Computed values

[HSE06+D3(BJ)] interstitial H atom close to the interface of amorphous Al2O3 with single-layer MoS2, 0.4 Å inside 1L MoS2 from interface #1, 1 O neighbours at charge +1, 1 S neighbours at charge -1 (remark: one site in one model; this method missed its lab check): isotropic Mo-95 hyperfine coupling constant of the atom with the largest spin density, charge state 0 = 43.3 MHz